Computed values

| Formula | Case | Theory | Remark | Result |
|---|---|---|---|---|
| amorphous In-Zn-O with In:Zn = 2:1 | In atom (bonded to 4 O; to 5 O without the defect; 2.29 Å from the defect) at an O vacancy holding one H (charge +1; as H on metal; the missing O was bonded to 3 In and 1 Zn; nearest metals In at 1.9 Å, In at 2.3 Å, In at 2.3 Å, Zn at 2.7 Å and In at 3.3 Å) | LAK on r2SCAN geometries | such values missed their lab check, which had only other elements; a learned potential made the glass | quadrupole coupling C_Q of ¹¹⁵In 185 MHz |
| non-crystalline In–Ga–Zn oxide with [In]:[Ga]:[Zn] = 2:3:1 | In atom (with a share of the trapped electrons; neighbours O at 2.18, 2.25, 2.25, 2.37 and 2.42 Å; nearest metal Ga at 2.65 Å; 5.7 Å from the defect) at interstitial H (charge -1; as a hydroxyl; nearest metals Ga at 2.3 Å, Ga at 2.4 Å, In at 2.7 Å, In at 2.8 Å and In at 3.0 Å) | HSE06 on r2SCAN geometries | such values missed their lab check, which had only other elements; a learned potential made the glass; metals trap two of the electrons, and in HSE06 such forms are almost never as stable as charge +1; includes a lasting rearrangement of the glass | quadrupole coupling C_Q of ¹¹⁵In -240 MHz; field-gradient asymmetry η 0.44 |
| non-crystalline In–Ga–Zn oxide with [In]:[Ga]:[Zn] = 5:1:6 | In atom (bonded to 6 O; 2.97 Å from the defect) at interstitial H (charge +1; as a hydroxyl; nearest metals In at 2.4 Å, Zn at 2.5 Å, In at 2.6 Å, In at 2.7 Å and In at 3.0 Å) | HSE06 on r2SCAN geometries | such values missed their lab check, which had only other elements; a learned potential made the glass | quadrupole coupling C_Q of ¹¹⁵In -149 MHz |
| amorphous In-Zn-O with In:Zn = 1:2 | In atom (bonded to 4 O; to 5 O without the defect; 2.76 Å from the defect) at an O vacancy (charge +2; the missing O was bonded to 1 In and 3 Zn; nearest metals Zn at 2.0 Å, Zn at 2.1 Å, Zn at 2.5 Å, In at 2.8 Å and In at 2.9 Å) | LAK on r2SCAN geometries | such values missed their lab check, which had only other elements; a learned potential made the glass; includes a lasting rearrangement of the glass | quadrupole coupling C_Q of ¹¹⁵In 208 MHz |
| non-crystalline In–Ga–Zn oxide with [In]:[Ga]:[Zn] = 10:1:1 | In atom (bonded to 6 O and 1 H; to 6 O without the defect; 1.92 Å from the defect) at interstitial H (charge -1; as H on metal; nearest metals Zn at 1.8 Å, In at 1.9 Å, In at 2.9 Å, In at 3.3 Å and In at 3.4 Å) | HSE06 on r2SCAN geometries | such values missed their lab check, which had only other elements; a learned potential made the glass; the structure isn't a minimum in HSE06; usually not the lowest form at this charge | quadrupole coupling C_Q of ¹¹⁵In 187 MHz |
| amorphous InGaZnO4 | In atom (with a share of the trapped electrons; neighbours O at 2.08, 2.17 and 2.26 Å; nearest metal Ga at 2.64 Å; 1.57 Å from the defect) at an O vacancy with one H 2.2 Å away (charge -1; as H on metal; the missing O was bonded to 1 In, 1 Ga and 1 Zn; the metals nearest to the vacant site are In at 1.6 Å, Ga at 1.7 Å, Zn at 2.5 Å, Zn at 2.7 Å and Ga at 3.7 Å) | LAK on r2SCAN geometries | such values missed their lab check, which had only other elements; a learned potential made the glass; metals trap two of the electrons, and in HSE06 such forms are almost never as stable as charge +1 | quadrupole coupling C_Q of ¹¹⁵In 364 MHz; field-gradient asymmetry η 0.77 |
| amorphous-phase In₂O₃ | In atom (bonded to 5 O; 2.96 Å from the defect) at interstitial H (charge +1; as a hydroxyl; nearest metals In at 2.5 Å, In at 2.6 Å, In at 2.6 Å, In at 3.0 Å and In at 3.4 Å) | HSE06 on r2SCAN geometries | such values missed their lab check, which had only other elements; a learned potential made the glass | quadrupole coupling C_Q of ¹¹⁵In -188 MHz |
| amorphous In-Ga-O with In:Ga = 3:1 | In atom (bonded to 6 O; 3.76 Å from the defect) at an O vacancy holding two H (charge +2; as one H on metal and a hydroxyl; the missing O was bonded to 4 In; nearest metals In at 2.2 Å, In at 2.2 Å, In at 2.2 Å, In at 2.7 Å and In at 3.8 Å) | DFT (r2SCAN) | such values missed their lab check, which had only other elements; a learned potential made the glass | quadrupole coupling C_Q of ¹¹⁵In -364 MHz; field-gradient asymmetry η 0.48 |
| amorphous In-Ga oxide (In:Ga = 1:2) | In atom (bonded to 6 O; 3.89 Å from the defect) at interstitial H (charge -1; as a hydroxyl; nearest metals Ga at 2.3 Å, Ga at 2.5 Å, Ga at 2.5 Å, Ga at 2.6 Å and In at 3.0 Å) | HSE06 on r2SCAN geometries | such values missed their lab check, which had only other elements; a learned potential made the glass; metals trap two of the electrons, and in HSE06 such forms are almost never as stable as charge +1; includes a lasting rearrangement of the glass | quadrupole coupling C_Q of ¹¹⁵In -223 MHz |
| non-crystalline In–Ga–Zn oxide with [In]:[Ga]:[Zn] = 3:1:2 | In atom (bonded to 5 O; to 6 O without the defect; 2.46 Å from the defect) at an O vacancy (charge +2; the missing O was bonded to 4 In; nearest metals In at 2.3 Å, In at 2.4 Å, In at 2.5 Å, In at 2.6 Å and Ga at 3.5 Å) | LAK on r2SCAN geometries | such values missed their lab check, which had only other elements; a learned potential made the glass; the sign means little, as η is near 1 | quadrupole coupling C_Q of ¹¹⁵In -123 MHz |
| amorphous In-Zn-O with In:Zn = 1:3 | In atom (bonded to 6 O at 2.14 to 2.30 Å), defect-free, quenched sample 7 | DFT (r2SCAN) | such values missed their lab check, which had only other elements; a learned potential made the glass | quadrupole coupling C_Q of ¹¹⁵In -171 MHz; field-gradient asymmetry η 0.32 |
| non-crystalline In–Ga–Zn oxide with [In]:[Ga]:[Zn] = 5:1:3 | In atom (bonded to 5 O; 2.78 Å from the defect) at an O vacancy (charge +2; the missing O was bonded to 3 In and 1 Zn; nearest metals Zn at 2.1 Å, In at 2.5 Å, In at 2.6 Å, In at 2.8 Å and Zn at 3.1 Å) | LAK on r2SCAN geometries | such values missed their lab check, which had only other elements; a learned potential made the glass; includes a lasting rearrangement of the glass | quadrupole coupling C_Q of ¹¹⁵In -132 MHz |
| amorphous In-Ga-O with In:Ga = 1:5 | In atom (bonded to 6 O; 2.43 Å from the defect) at an O vacancy holding two H (charge +2; as one H on metal and a hydroxyl; the missing O was bonded to 3 Ga; nearest metals Ga at 1.9 Å, Ga at 2.2 Å, Ga at 2.3 Å, In at 3.5 Å and Ga at 3.7 Å) | HSE06 on r2SCAN geometries | such values missed their lab check, which had only other elements; a learned potential made the glass | quadrupole coupling C_Q of ¹¹⁵In 217 MHz |
| non-crystalline In–Ga–Zn oxide with [In]:[Ga]:[Zn] = 3:2:1 | In atom (bonded to 6 O; 3.33 Å from the defect) at an O vacancy holding one H (charge -1; as H on metal; the missing O was bonded to 2 In and 2 Ga; nearest metals Ga at 1.6 Å, Ga at 1.7 Å, In at 2.5 Å, In at 2.9 Å and In at 3.5 Å) | DFT (r2SCAN) | such values missed their lab check, which had only other elements; a learned potential made the glass; metals trap two of the electrons, and in HSE06 such forms are almost never as stable as charge +1; includes a lasting rearrangement of the glass | quadrupole coupling C_Q of ¹¹⁵In 167 MHz; field-gradient asymmetry η 0.60 |
| amorphous In-Ga-Zn oxide (In:Ga:Zn = 4:1:1) | In atom (neighbours O at 2.13, 2.13, 2.18, 2.21 and 2.23 Å; H at 1.86 Å; nearest metal Ga at 3.13 Å; 1.86 Å from the defect) at an O vacancy with one H 4.1 Å away (charge -1; as H on metal; the missing O was bonded to 3 In and 1 Ga; the metals nearest to the vacant site are In at 1.6 Å, In at 1.7 Å, In at 2.5 Å, In at 3.3 Å and In at 3.4 Å) | LAK on r2SCAN geometries | such values missed their lab check, which had only other elements; a learned potential made the glass; it may ionize in a larger cell; metals trap two of the electrons, and in HSE06 such forms are almost never as stable as charge +1; the sign means little, as η is near 1 | quadrupole coupling C_Q of ¹¹⁵In -115 MHz; field-gradient asymmetry η 0.90 |
| amorphous In-Zn-O with In:Zn = 5:1 | In atom (bonded to 6 O; 3.06 Å from the defect) at interstitial H (charge -1; as H on metal; nearest metals In at 1.8 Å, In at 2.1 Å, In at 2.8 Å, In at 3.1 Å and In at 3.2 Å) | LAK on r2SCAN geometries | such values missed their lab check, which had only other elements; a learned potential made the glass; usually not the lowest form at this charge | quadrupole coupling C_Q of ¹¹⁵In 181 MHz |
| amorphous In-Ga-Zn oxide (In:Ga:Zn = 2:1:2) | In atom (bonded to 6 O; to 5 O without the defect; 2.72 Å from the defect) at an O vacancy (charge 0; the missing O was bonded to 2 In and 1 Zn; nearest metals In at 1.9 Å, Zn at 2.3 Å, Zn at 2.6 Å, In at 2.7 Å and Zn at 3.2 Å) | DFT (r2SCAN) | such values missed their lab check, which had only other elements; a learned potential made the glass; it may ionize in a larger cell | quadrupole coupling C_Q of ¹¹⁵In 301 MHz; field-gradient asymmetry η 0.50 |
| non-crystalline In–Ga–Zn oxide with [In]:[Ga]:[Zn] = 3:1:1 | In atom (bonded to 5 O at 2.10 to 2.26 Å), defect-free, quenched sample 7 | HSE06 on r2SCAN geometries | such values missed their lab check, which had only other elements; a learned potential made the glass | quadrupole coupling C_Q of ¹¹⁵In -267 MHz |
| non-crystalline In–Ga–Zn oxide with [In]:[Ga]:[Zn] = 1:3:2 | In atom (with a share of the trapped electrons; neighbours O at 2.23, 2.24, 2.25, 2.25 and 2.46 Å; nearest metal Ga at 2.57 Å; 3.62 Å from the defect) at interstitial H (charge -1; as a hydroxyl; nearest metals Ga at 2.3 Å, Zn at 2.4 Å, Zn at 2.7 Å, In at 2.8 Å and Ga at 2.8 Å) | LAK on r2SCAN geometries | such values missed their lab check, which had only other elements; a learned potential made the glass; metals trap two of the electrons, and in HSE06 such forms are almost never as stable as charge +1; includes a lasting rearrangement of the glass | quadrupole coupling C_Q of ¹¹⁵In -348 MHz; field-gradient asymmetry η 0.76 |
| amorphous In-Ga-O with In:Ga = 1:1 | In atom (bonded to 5 O at 2.07 to 2.28 Å), defect-free, quenched sample 8 | HSE06 on r2SCAN geometries | such values missed their lab check, which had only other elements; a learned potential made the glass | quadrupole coupling C_Q of ¹¹⁵In 349 MHz |
| amorphous In-Zn oxide (In:Zn = 1:5) | In atom (bonded to 5 O at 2.13 to 2.18 Å), defect-free, quenched sample 4 | DFT (r2SCAN) | such values missed their lab check, which had only other elements; a learned potential made the glass | quadrupole coupling C_Q of ¹¹⁵In 158 MHz; field-gradient asymmetry η 0.59 |
| non-crystalline In–Ga–Zn oxide with [In]:[Ga]:[Zn] = 4:2:3 | In atom (bonded to 6 O; 3.97 Å from the defect) at an O vacancy holding one H (charge -1; as H on metal; the missing O was bonded to 3 In and 1 Zn; nearest metals In at 2.0 Å, In at 2.0 Å, Zn at 2.3 Å, In at 2.7 Å and Zn at 3.2 Å) | LAK on r2SCAN geometries | such values missed their lab check, which had only other elements; a learned potential made the glass; it may ionize in a larger cell; metals trap two of the electrons, and in HSE06 such forms are almost never as stable as charge +1 | quadrupole coupling C_Q of ¹¹⁵In -173 MHz |
| amorphous In-Zn-O with In:Zn = 1:1 | In atom (bonded to 6 O at 2.11 to 2.30 Å), defect-free, quenched sample 6 | DFT (r2SCAN) | such values missed their lab check, which had only other elements; a learned potential made the glass | quadrupole coupling C_Q of ¹¹⁵In 199 MHz; field-gradient asymmetry η 0.45 |
| amorphous In-Ga-O with In:Ga = 2:1 | In atom (bonded to 5 O and 1 H; to 6 O without the defect; 2.33 Å from the defect) at an O vacancy holding one H (charge +1; as H on metal; the missing O was bonded to 4 In; nearest metals In at 2.0 Å, In at 2.3 Å, In at 2.4 Å, In at 2.5 Å and In at 3.3 Å) | LAK on r2SCAN geometries | such values missed their lab check, which had only other elements; a learned potential made the glass; includes a lasting rearrangement of the glass | quadrupole coupling C_Q of ¹¹⁵In -281 MHz |